Calculated properties

HSE06 with r2SCAN's spin-orbit shift gives monolayer MgBr2 stacked on monolayer WSe2 a theoretical bandgap of the bottom layer of 1.72 eV and a theoretical bandgap of the top layer of 5.90 eV.

HSE06 with r2SCAN's spin-orbit shift gives monolayer InOCl stacked on monolayer Bi2Se3 a theoretical bandgap of the bottom layer of 0.915 eV and a theoretical bandgap of the top layer of 4.25 eV.

HSE06 with r2SCAN's spin-orbit shift gives monolayer SnO stacked on monolayer MoS2 a theoretical bandgap of the bottom layer of 2.07 eV and a theoretical bandgap of the top layer of 3.96 eV.

HSE06 with r2SCAN's spin-orbit shift gives monolayer Mg(OH)2 stacked on monolayer PtSSe a theoretical bandgap of the bottom layer of 2.11 eV and a theoretical bandgap of the top layer of 4.69 eV.